1. pyrite-type CdSe2: DFT-HSE06 theoretical smallest direct gap 1.72 eV, theoretical band gap including spin-orbit coupling 1.47 eV